Simulation summary

We ran transition-state theory on rev-vdW-DF2//r2SCAN+rVV10 on butanethiol adsorbed on α-cristobalite SiO2(101) with 4.9 single silanols per nm² (1.63 nm² cell, gas at 10 Pa) (remark: not checked against measurements) and found that its log10 of the equilibrium fractional coverage by the intact molecule, ignoring reactions (250 °C) is -8.0.